Q: What does DFT-r2SCAN give for C4 N4 Nb7 Ta1 (C2) (+0.8% biaxial strain in the (001) plane)?
A: The longest center-to-vertex distance in the Ta coordination polyhedron is 2.242 angstrom and the lattice strain Δd/d0 of the (001) planes is -0.609 %.

Q: What does revPBE+D3(BJ) give for AuSbF2Br2 (P4mm)?
A: The electronic density of states near the Fermi level (within about 0.2 eV) is 0.144 states/eV per atom.

Task: estimate the DFT-PBE result for Al8 Ga1 In1 Sb10 (Cm).
Answer: atomic volume 30.8 Å³ per atom

Task: estimate the PBE+D3(BJ) result for Al2SeS (R3m).
Answer: theoretical band gap 1.27 eV

Task: estimate the PBE+U result for Ba4VTaO8 (C2/m).
Answer: cell parameter a 5.752 angstrom, lattice constant b 5.745 angstrom, unit cell dimension c 13.72 angstrom and β angle of the conventional unit cell 90.20 °

Q: What does B3LYP give for Ge2 S1 Se3 Sn2 (Pm)?
A: The theoretical band gap is 1.79 eV.

Task: estimate the PET-OMat-S (machine-learned potential) result for Hf1 N2 W1 (P-6).
Answer: G_VRH 146.9 GPa, Young's modulus (Voigt–Reuss–Hill average) 376.2 GPa, stiffness matrix element C11 454.4 GPa, stiffness matrix element C12 228.4 GPa, stiffness matrix element C13 158.2 GPa and stiffness matrix element C33 574.2 GPa

Q: What does DFT (LDA) give for In1 N2 Sc1 (R-3m)?
A: The heat of formation is -1.18 eV per atom.

Q: What does DFT-PBEsol give for Mo1 N2 O2 Ti1 (C2/m) (-1% biaxial strain in the (010) plane)?
A: The theoretical smallest direct gap is 1.557 eV.

Q: What does DFT-PBE give for Na3CuI4 (R-3m)?
A: The hole effective mass (harmonic mean over directions) is 1.511 m₀.

Task: estimate the DFT-PBE result for Te1 Y1 (P6_3/mmc).
Answer: electronic density of states near the Fermi level (within about 0.2 eV) 0.723 states/eV per atom, Fermi-surface average of vF 3.985 10⁵ m/s and total-energy difference E − E_P-6m2 -32.76 meV/atom

Q: What does DFT-PBEsol give for Fe1 S6 Ta3 (P6_322)?
A: The cell parameter a is 5.662 angstrom, the unit cell dimension c is 11.44 angstrom, the ρ_calc is 8.276 g/cc, the average nearest-neighbor distance ⟨dNN⟩ is 2.322 angstrom, the shortest bond length from Ta to its first coordination sphere is 2.441 angstrom and the longest center-to-vertex distance in the Ta coordination polyhedron is 2.475 angstrom.
Experimentally, it has a = 5.739, c = 12.289 Å (ordered 2s-NbS2 superstructure, X-ray powder diffraction).

Q: What does DFT-PBEsol give for Mg1 O4 Zn3 (P3m1) (+1% uniaxial strain along [0001])?
A: The mean ε_trans is -0.322 %.

Task: estimate the PBE+D3(BJ) result for LuScO2Cl2 (P4mm) (remark: without LO-TO splitting).
Answer: highest-frequency Γ mode without LO–TO splitting 590 cm⁻¹

Q: What does SevenNet-0 (machine-learned potential) give for Fe2 Mn1 Ni9 (P-3m1)?
A: The bulk modulus is 180 GPa.

Task: estimate the DFT-PBEsol result for Ga2 In1 P1 Sb2 (Imm2) (+0.8% uniaxial strain along [100]).
Answer: E_strained − E_unstrained 0.398 meV/atom and applied uniaxial stress (σ > 0 for tension) 0.628 GPa

Task: estimate the PET-OMat-S (machine-learned potential) result for C1 Si1 Ti2 (R-3m).
Answer: lowest ω_opt(Γ) (< 0 if imaginary) 198.2 cm⁻¹

Q: What does rev-vdW-DF2 give for Al2Se2Te (R3m)?
A: The electronic density of states near the Fermi level (within about 0.2 eV) is 0.213 states/eV per atom.

Q: What does DFT-PBE give for CsCl-type CsBr?
A: The atomic volume is 42.4 Å³ per atom.

Task: estimate the DFT (LDA) result for S3 Se1 V1 W1 (P3m1) (remark: doubtful: it includes the strain energy of another functional's geometry).
Answer: heat of formation -0.98 eV per atom

Task: estimate the DFT-PBEsol result for Cu3 Li1 Ni3 Sn1 (Amm2).
Answer: heat of formation -0.06 eV per atom

Q: What does DFT-PBE give for C2 V1 Zr1 (P4/mmm)?
A: The heat of formation is -0.50 eV per atom.

Q: What does DFT-PBE give for Al4 As4 Ga1 Sb1 (R3m) (-1.6% biaxial strain in the (0001) plane)?
A: The atomic volume is 24.3 Å³ per atom.

Q: What does SevenNet-l3i5 (machine-learned potential) give for Cd1 S1 Te5 Zn5 (P3m1)?
A: The G_VRH is 16.25 GPa, the Young's modulus (Voigt–Reuss–Hill average) is 43.27 GPa, the stiffness matrix element C11 is 62.85 GPa, the stiffness matrix element C12 is 35.46 GPa, the stiffness matrix element C13 is 26.78 GPa and the stiffness matrix element C33 is 81.69 GPa.